Computed values

HSE06 hybrid DFT predicts that the (110) face of CaHf4Zn5 in P4/mmm, #123 (film thickness 4.7 Å) has a workfunction of 3.8 eV.

HSE06 hybrid DFT gives W substituting for Sc in ScZr2Fe in Pnma (25% W) a density of states within about 0.4 eV of the Fermi energy of 0.683 states/eV per atom.